Calculations on KFe2IO6 (space group R3) with DFT-HSE06 yield a ΔH_f of -1.2 eV/atom.
With DFT (LDA), we obtain for ZrRhPdCu (space group Pmmm) (remark: doubtful: it includes the strain energy of another functional's geometry) a ΔH_f of -0.7 eV/atom.
Calculations on barium gold germanide (BaAu3Ge) (space group #107) with optB88-vdW (remark: doubtful: it includes the strain energy of another functional's geometry) yield a ΔH_f of -0.5 eV/atom.
Calculations on silver zinc bromide (Ag2ZnBr4) (space group #82) with LAK (remark: doubtful: it includes the strain energy of another functional's geometry) yield a ΔH_f of -0.9 eV/atom.
With DFT-PBEsol, we obtain for HfZrTi2Si4 (space group Pm) a ΔH_f of -0.9 eV/atom.
Calculations on the Ba-Cu compound Ba2Cu (space group #38) with MS-B86bl yield a ΔH_f of 0.1 eV/atom.
Calculations on scandium antimonide (Sc2Sb) (space group #129) with DFT-PBEsol yield a ΔH_f of -0.8 eV/atom.
Calculations on HfMoSi (space group P-62m) with DFT-r2SCAN yield a ΔH_f of -0.7 eV/atom.